Computed values

With DFT (r2SCAN), we obtain for the ordered Ga$_{0.2}$Al$_{0.8}$As (0 1 0) surface (space group Cm) (6.0 Å film) an IP of 5.58 eV. Calculations on the ordered Al$_{0.5}$Ga$_{0.5}$N (11$\bar{2}$0) surface (space group P3m1) (4.7 Å film) with DFT (PBEsol) yield an IP of 5.52 eV. With DFT (PBE), we obtain for a two-dimensional structure of ordered Sc$_2$S$_{1.5}$Se$_{1.5}$ an IP of 6.49 eV. With r2SCAN+D3(BJ), we obtain for the In$_3$Ga$_2$P$_3$As$_2$ (11$\bar{2}$0) surface (space group R3m) (8.2 Å film) an IP of 5.34 eV.